{"compound": "1T-niobium disulfide", "method": "GFN1-xTB (tight binding)", "electronic density of states near the Fermi level (within about 0.2 eV) [states/eV per atom]": 1.103, "average vF [10⁵ m/s]": 2.091, "Voigt–Reuss–Hill shear modulus [GPa]": 32.54, "Young's modulus (Voigt–Reuss–Hill average) [GPa]": 85.95, "ΔE relative to P63/mmc [meV atom⁻¹]": 19.33, "isotropic Poisson ratio (VRH)": 0.321}
{"compound": "ordered Ga0.8Al0.2P", "space_group": "#119", "system": "pressurized to 3 GPa", "method": "DFT-PBEsol", "remark": "doubtful", "refractive index at a wavelength of 193 nm": 1.153}